DFT results

| Compound | Space group | Functional | C_abs/V of a small sphere in water (400–700 nm) [μm²/μm³] | C_abs/V of a small sphere in water (700–1350 nm) [μm²/μm³] |
|---|---|---|---|---|
| EuMgPb2 | P4/mmm, #123 | r2SCAN | 20 | 3.5 |
| CaPd3Au | Imma, #74 | r2SCAN | 21 | 6.0 |
| SrAgZnSn2 | I-4m2, #119 | r2SCAN | 12 | 7.5 |
| Ba2Ag2Al3 | C2/m | r2SCAN | 26 | 5.7 |
| CaCu2In3 | Cmcm, #63 | r2SCAN | 11 | 2.8 |
| Sb4AsTe7 | P-3m1, #164 | r²SCAN+rVV10 | 6.6 | 1.7 |
| YAu2Ge2 | I4/mmm, #139 | r2SCAN | 14 | 6.0 |
| SrZn2GeSi | I4mm, #107 | r2SCAN | 9.6 | 4.6 |
| Zr3RhS | Cmcm | r2SCAN | 17 | 4.2 |
| Ti4Te5S | C2/m, #12 | r2SCAN | 16 | 5.4 |
| Sr2MgAg2 | C2/c, #15 | r2SCAN | 41 | 4.1 |
| Sr2Rh4PdSb3 | P-4m2, #115 | r2SCAN | 23 | 6.8 |